[RPBE//r²SCAN+rVV10] β2 phase of the otherwise clean GaAs(001)-(2×4) surface, reaction PH3(g) + Cl* → PH2* + HCl(g) (exchange with a surface group; the molecule's H atom bonds to the surface group's Cl atom, and the rest of the molecule stays on the surface) at a surface Ga atom at the trench's edge, with an H-terminated As neighbour, 2.55 nm² supercell (remark: not checked against measurements): binding energy before reaction (negative if bound) = -0.23 eV, energy change on going from the separated reactants to the separated products = 1.29 eV, energy of reaction from isolated reactants to isolated products, at the best site identified = 0.70 eV, E(adsorbed products) − E(separated reactants), before desorption = 1.25 eV, desorption energy of the volatile product = 0.04 eV